First-principles data

## strontium digallide (SrGa2) in P6/mmm, hexagonal, uniaxial [1-100] strain of -1.5%
optB88-vdW results
remark: without LO-TO splitting
highest Γ-point phonon frequency: 244 cm⁻¹

## cubic calcium metastannate
PBEsol results
remark: without LO-TO splitting
highest Γ-point phonon frequency: 742 cm⁻¹